Calculated properties

[DFT (PBEsol)] ordered Hf0.25Ti1.75N (space group Imm2), (010) surface plane, 6.9 Å thick: E_surf = 2.55 J/m2
[DFT-LDA] Cu2 Ge1 Hg1 Se2 Te2 (space group Fmm2), (110) surface plane, 8.9 Å thick (remark: doubtful: it includes the strain energy of another functional's geometry): E_surf = 0.77 J/m2
[optB88-vdW] Ba4Sr2Ca3 (space group C2/m), (100) surface, 9.4 Å film (remark: doubtful: it includes the strain energy of another functional's geometry): E_surf = 0.43 J/m2
[MACE-MPA-0 (machine-learned potential)] PdAg2 (space group Pnma), (001) surface, 9.1 Å film: E_surf = 0.92 J/m2
[r2SCAN meta-GGA] TiCo3 (space group P63/mmc), (0001) surface, 14.4 Å film (remark: doubtful): E_surf = 2.41 J/m2
[DFT (PBEsol)] Co1 Rh1 Si2 Sr1 (space group I-4m2), (100) surface plane, 6.0 Å thick: E_surf = 1.66 J/m2
[DFT (PBEsol)] Cu1 K1 Se1 (space group P6_3/mmc), (11-20) surface plane, 6.2 Å thick: E_surf = 0.39 J/m2
[PET-OMAD-S (machine-learned potential)] C4 Ta3 Ti1 (space group I4/mmm), (100) surface plane, 4.4 Å thick: E_surf = 1.89 J/m2
[vdW-DF3-opt2] Ag2 Al1 Cu1 (space group P4mm), (110) surface plane, 8.5 Å thick (remark: doubtful: it includes the strain energy of another functional's geometry): E_surf = 1.22 J/m2
[r2SCAN meta-GGA] filled β-Mn-type Mo3Pt2N, (001) surface plane, 5.1 Å thick: E_surf = 2.84 J/m2
[rev-vdW-DF2] Al4 Ge2 La3 (space group C2/m), (010) surface plane, 8.6 Å thick (remark: doubtful: it includes the strain energy of another functional's geometry): E_surf = 1.25 J/m2
[DFT (PBEsol)] Al5 Co1 Cu1 Pt1 (space group P4mm), (110) surface plane, 8.0 Å thick: E_surf = 1.50 J/m2